Computed values

At the DFT-r2SCAN level, PtIr7Ge7Si (space group Cm, monoclinic) shows a density of states within about 0.4 eV of the Fermi level of 0.360 states/eV per atom. At the DFT (LDA) level, Co3Ni2Si10 (space group R-3m, rhombohedral) (-3% uniaxial strain along [1-100], other dimensions held) shows a density of states within about 0.4 eV of the Fermi level of 0.227 states/eV per atom. According to DFT-PBE, NiNb2S5 (space group Cmcm, orthorhombic) (-2.25% biaxial strain in the (010) plane) has a density of states within about 0.4 eV of the Fermi level of 0.297 states/eV per atom. According to DFT-PBE, MnFeGe2 (space group P6/mmm, hexagonal) (+1% biaxial strain in the (0001) plane) has a density of states within about 0.4 eV of the Fermi level of 0.837 states/eV per atom, a spin polarisation near the Fermi level of -19.19 % and a largest spin moment on one atom of 1.722 μB. At the DFT (LDA) level, TaTi3S8 (space group P-3m1, trigonal) shows a density of states within about 0.4 eV of the Fermi level of 0.303 states/eV per atom. According to PBE+D3(BJ), ordered ZrSe0.5Te1.5 (space group P-6m2, hexagonal) (P3m1 order with 15% unlike pairs) has a density of states within about 0.4 eV of the Fermi level of 0.501 states/eV per atom and an energy relative to the P3m1 order with 20% unlike pairs of 11.84 meV/atom. According to DFT-PBE, Hf2ZrNbO8 (space group Pmm2, orthorhombic) (remark: doubtful) has a density of states within about 0.4 eV of the Fermi level of 0.249 states/eV per atom. According to DFT-r2SCAN, CdGeAs2 (space group Amm2, orthorhombic) (+2% biaxial strain in the (001) plane, other dimensions held) has a density of states within about 0.4 eV of the Fermi level of 0.278 states/eV per atom. According to DFT-PBEsol, InGaSeTe (space group Cm, monoclinic) has a density of states within about 0.4 eV of the Fermi level of 0.404 states/eV per atom. At the RPBE level, Ni2Zn3Si (space group Fd-3m, cubic) (at 9 GPa) (remark: doubtful) shows a density of states within about 0.4 eV of the Fermi level of 0.298 states/eV per atom. According to r2SCAN+rVV10, AlGaNAs (space group P1, triclinic) (Cm order with 67% unlike pairs) has a density of states within about 0.4 eV of the Fermi level of 0.103 states/eV per atom. According to LAK, Ru3Cu2NiAl6 (space group Cmmm, orthorhombic) (-3.6% uniaxial strain along [010]) has a density of states within about 0.4 eV of the Fermi level of 0.264 states/eV per atom. At the DFT-PBEsol level, Sn5Si6 (space group C2/c, monoclinic) (at 8 GPa) shows a density of states within about 0.4 eV of the Fermi level of 0.437 states/eV per atom. At the DFT-PBE level, Ru2Co2Cu3Al7 (space group P4mm, tetragonal) (at 6 GPa) shows a density of states within about 0.4 eV of the Fermi level of 0.384 states/eV per atom and a spin polarisation near the Fermi level of 0.12 %. According to DFT-r2SCAN, Ta4WTiC6 (space group C2/m, monoclinic) (-2.4% biaxial strain in the (100) plane) has a density of states within about 0.4 eV of the Fermi level of 0.300 states/eV per atom, an energy relative to the unstrained cell of 26.48 meV/atom and a mean in-plane stress, positive in tension of -16.66 GPa. According to DFT-PBEsol, Nb6WC2N5 (space group P3m1, trigonal) (+0.5% biaxial strain in the (0001) plane) has a density of states within about 0.4 eV of the Fermi level of 0.296 states/eV per atom, an energy relative to the unstrained cell of 1.205 meV/atom and a mean in-plane stress, positive in tension of 3.630 GPa. At the DFT-PBEsol level, CoNi3Si2 (space group P21/m, monoclinic) (+3.6% biaxial strain in the (001) plane) shows a density of states within about 0.4 eV of the Fermi level of 0.549 states/eV per atom and a mean in-plane stress, positive in tension of 10.55 GPa. At the RPBE level, TaC (space group P63mc, hexagonal) (started as P63mc (form 1)) shows a density of states within about 0.4 eV of the Fermi level of 0.408 states/eV per atom. According to DFT-PBE, MnPd (space group Pm-3m, cubic) (on the lattice of MnHg) has a density of states within about 0.4 eV of the Fermi level of 0.600 states/eV per atom and a largest spin moment on one atom of 4.149 μB. In experiments on unstrained MnPd (CuAuI type, P4/mmm), the ordered moment is 4.4 μB (for Mn, 298 K, neutron diffraction). According to DFT-PBE, WGeO4 (space group Pmn21) has a density of states within about 0.4 eV of the Fermi level of 0.158 states/eV per atom. According to DFT-r2SCAN, WO2 (space group Pa-3) has a density of states within about 0.4 eV of the Fermi level of 1.005 states/eV per atom. At the optB88-vdW level, Fe2PtPd (space group Pmmm) shows a density of states within about 0.4 eV of the Fermi level of 0.772 states/eV per atom, a spin polarisation near the Fermi level of -55.12 % and a largest spin moment on one atom of 2.931 μB. At the rev-vdW-DF2 level, Mn2PCl (space group P4mm, tetragonal) (on the lattice of Mn2AsCl) (remark: doubtful) shows a density of states within about 0.4 eV of the Fermi level of 0.420 states/eV per atom. According to DFT-PBEsol, ZnCo2Te4 (space group Fd-3m, cubic) has a density of states within about 0.4 eV of the Fermi level of 0.530 states/eV per atom.